Calculated properties

NbV3 [No. 129] (on the lattice of HfV3) was studied in LDA, where its density of states within about 0.2 eV of the Fermi level equals 1.560 states/eV per atom.
V5CuC2 [No. 71] (on the lattice of V5AuC2) was studied in HSE06, where its density of states within about 0.2 eV of the Fermi level equals 0.363 states/eV per atom.
Within PBEsol, TiV6Mn2 [No. 12] is found to have a density of states within about 0.2 eV of the Fermi level of 1.019 states/eV per atom, a shear modulus (Hill average) of 62.70 GPa, a Young's modulus (Hill average) of 171.0 GPa, a Poisson's ratio (Hill average) of 0.364, a longitudinal speed of sound in a polycrystal of 6.555 km/s and a transverse speed of sound in a polycrystal of 3.033 km/s.
In2ZnSiO4 [No. 12] (+4.5% biaxial strain in the (001) plane, other dimensions held) was studied in SCAN+rVV10, where its density of states within about 0.2 eV of the Fermi level equals 0.048 states/eV per atom.
Within PBEsol, NbW2Mo4 [No. 12] (+1.6% uniaxial strain along [001], other dimensions held) is found to have a density of states within about 0.2 eV of the Fermi level of 0.497 states/eV per atom and a uniaxial stress, positive in tension of 6.429 GPa.
Within rVV10, Zr3Rh2Ga4 [P-6] (at 8 GPa) is found to have a density of states within about 0.2 eV of the Fermi level of 0.325 states/eV per atom.
Within r2SCAN, TaPd2Au [No. 139] (on the lattice of TaPd2Cu) is found to have a density of states within about 0.2 eV of the Fermi level of 0.532 states/eV per atom, a mean Fermi velocity of 3.927 10⁵ m/s, a shear modulus (Hill average) of 111.3 GPa, a Young's modulus (Hill average) of 300.4 GPa, an elastic constant C11 of 413.2 GPa and an elastic constant C12 of 303.6 GPa.
Y2GaAl4Si [No. 38] (-1.5% biaxial strain in the (001) plane) was studied in r2SCAN, where its density of states within about 0.2 eV of the Fermi level equals 0.198 states/eV per atom and its mean in-plane stress, positive in tension equals -1.177 GPa.